orthorhombic HfO2 (hafnium oxide) in Pca21, no. 29, Hf vacancy (V_{Hf}), M_tot = 0 μ_B at q = -2, M_tot = 1 μ_B at q = -3, metastable state at q = -3
functional: HISS
remark: a lower electronic state was found; one charge is never the lowest (negative U); from an extrapolated curve; such values missed their lab check
Franck–Condon energy EFC in final charge state -3, from the ground-state geometry of initial charge state -2: 5.16 eV

alpha-quartz silica, substitutional B on the Si site (B_{Si}), spin state with total moment 1 μB for defect charge 0 and 0 μB for defect charge -1
functional: HISS
remark: such values missed their lab check
Franck–Condon energy EFC in final charge state 0, from the ground-state geometry of initial charge state -1: 1.60 eV
Franck–Condon energy EFC in final charge state -1, from the ground-state geometry of initial charge state 0: 2.72 eV

β-silicon nitride, complex formed by Si on the N site and a N vacancy (Si_{N}–V_{N}), 3-fold Si-coordinated N site (mean distance 1.73 Å) and 3-fold Si-coordinated N site (mean distance 1.74 Å), total magnetic moment 1 μB for q = +1 and 0 μB for q = 0, metastable configuration for q = +1
functional: HISS
remark: such values missed their lab check
Franck–Condon energy EFC in final charge state +1, from the ground-state geometry of initial charge state 0: 0.97 eV
Huang-Rhys parameter for charge state +1, from the relaxed geometry of charge state 0: 19
energy of the effective phonon mode at charge +1, 1D configuration coordinate for the +1/0 transition: 44 meV
Franck–Condon energy EFC in final charge state 0, from the ground-state geometry of initial charge state +1: 1.15 eV
Huang-Rhys parameter for charge state 0, from the relaxed geometry of charge state +1: 19
energy of the effective phonon mode at charge 0, 1D configuration coordinate for the +1/0 transition: 54 meV